With r²SCAN+rVV10, we obtain for the (11-20) surface of NiCo2Ge2 (space group P-6m2) (3.9 Å film) (remark: not the ground state) a density of states N(E) averaged over approximately E_F ± 0.2 eV of 0.486 states/eV per atom and a largest local magnetic moment (spin contribution) of 1.679 μB. Calculations on the (100) surface plane of Ni2Si (space group No. 129) (8.5 Å film) with HSE03 yield a density of states N(E) averaged over approximately E_F ± 0.2 eV of 0.207 states/eV per atom. With GGA-PBEsol, we obtain for the (100) surface of CaRhNiSi2 (space group I-4m2) (5.9 Å film) a density of states N(E) averaged over approximately E_F ± 0.2 eV of 0.512 states/eV per atom. Calculations on Pt2PdSe6 (space group No. 162) with MS0 yield a density of states N(E) averaged over approximately E_F ± 0.2 eV of 0.223 states/eV per atom. Calculations on Ti3Cu4Si2 (space group No. 189) with GGA-PBEsol yield a density of states N(E) averaged over approximately E_F ± 0.2 eV of 0.467 states/eV per atom, a Voigt–Reuss–Hill shear modulus of 87.56 GPa, a Young's modulus (Voigt–Reuss–Hill average) of 222.8 GPa, a C11 of 265.0 GPa, a C12 of 97.59 GPa and a C13 of 126.2 GPa. Calculations on the (100) surface plane of UIr2Si2 (space group No. 129) (6.1 Å film) with HSE (remark: not the ground state) yield a density of states N(E) averaged over approximately E_F ± 0.2 eV of 0.440 states/eV per atom, a spin polarization near the Fermi level of 4.06 % and a largest local magnetic moment (spin contribution) of 2.462 μB. Calculations on the (10-10) surface plane of MgCu5 (space group No. 155) (5.2 Å film) with r²SCAN yield a density of states N(E) averaged over approximately E_F ± 0.2 eV of 0.396 states/eV per atom. Calculations on the (10-10) surface plane of Sr2CaAg3 (space group No. 164) (9.3 Å film) with SOGGA yield a density of states N(E) averaged over approximately E_F ± 0.2 eV of 0.708 states/eV per atom. Calculations on the (100) surface plane of WRhPtNi (space group No. 119) (3.8 Å film) with GGA-PBEsol yield a density of states N(E) averaged over approximately E_F ± 0.2 eV of 1.166 states/eV per atom. With r²SCAN, we obtain for the (100) surface plane of BaAu2Sn2 (space group No. 129) (7.1 Å film) (remark: doubtful) a density of states N(E) averaged over approximately E_F ± 0.2 eV of 0.632 states/eV per atom. Calculations on PdNi5 (space group No. 164) with r²SCAN yield a density of states N(E) averaged over approximately E_F ± 0.2 eV of 1.252 states/eV per atom, a spin polarization near the Fermi level of -75.42 % and a largest local magnetic moment (spin contribution) of 0.850 μB. With mBEEF, we obtain for CaPtZnAl2 (space group No. 107) a density of states N(E) averaged over approximately E_F ± 0.2 eV of 0.465 states/eV per atom.